According to r2SCAN+rVV10, monoclinic BaFSe (space group C2/m) has a heat of formation of -2.9 eV/atom.
According to r2SCAN, orthorhombic AlGa$_{2}$N$_{3}$ (space group Imm2) has a K$_{0}$ of 201 GPa.
At the r2SCAN level, Ga2Si2O7 (space group C2/c) shows a K$_{0}$ of 129 GPa.
At the r2SCAN+rVV10 level, trigonal Bi$_{2}$S$_{5}$Sn$_{2}$ (space group P-3m1) shows a crystallographic density D$_{x}$ of 5.94 g/cm3, an E$_{compound}$ − E$_{competing}$ phases of 58 meV/atom and an energy of cohesion of 3.47 eV/atom.
According to r2SCAN+rVV10, the (103) surface of Pd2SeI2 (space group I41/amd) (remark: may be polar) has a γ$_{surf}$ of 0.4 J m-2.
According to r2SCAN+U, the (111) surface of tetragonal CrGeO$_{6}$Sb (space group P-42$_{1}$m) (remark: may be polar) has a γ$_{surf}$ of 1.2 J m-2.
According to r2SCAN, the (010) surface of orthorhombic Ba$_{10}$Cu$_{15}$Gd$_{3}$O$_{35}$Y$_{2}$ (space group Pmmm) has a γ$_{surf}$ of 0.8 J m-2.
At the r2SCAN+U level, monoclinic MgMnNa$_{2}$O$_{4}$ (space group P2/c) shows a heat of formation of -2.2 eV/atom.
In experiments on LiBr (Fm-3m), the density is 3.47 g/cm³ (given as specific gravity) and the cohesive energy is 622.48 kJ/mol (298 K). According to r2SCAN+rVV10, wurtzite lithium bromide (space group P6$_{3}$mc) has a crystallographic density D$_{x}$ of 2.94 g/cm3, an E$_{compound}$ − E$_{competing}$ phases of 13 meV/atom and an energy of cohesion of 3.27 eV/atom.
According to r2SCAN, orthorhombic BaIO$_{2}$Sb (space group Cmcm) has a heat of formation of -2.1 eV/atom.
At the r2SCAN+rVV10 level, the (101) surface of monoclinic AuI$_{4}$In (space group P2$_{1}$/m) shows a γ$_{surf}$ of 0.2 J m-2.
According to r2SCAN+rVV10, the (0001) surface of hexagonal In$_{2}$SeTe (space group P-6m2) has a γ$_{surf}$ of 0.1 J m-2.
According to r2SCAN+U, triclinic B$_{4}$Bi$_{2}$Cu$_{5}$O$_{14}$ (space group P-1) has a crystallographic density D$_{x}$ of 5.61 g/cm3 and an E$_{compound}$ − E$_{competing}$ phases of 13 meV/atom.
According to r2SCAN, rhombohedral strontium nitride iodide (space group R-3m) has a heat of formation of -1.3 eV/atom.
At the r2SCAN level, NdTb3Zn2 (space group P4/mmm) (remark: 4f moments left out) shows a magnetization M of 0.0 μB/atom.
At the r2SCAN level, orthorhombic Ag$_{4}$Al$_{7}$CaLa$_{2}$ (space group Immm) shows a crystallographic density D$_{x}$ of 5.33 g/cm3, an energy of cohesion of 3.69 eV/atom and a D(E$_{F}$) of 0.344 per eV per atom.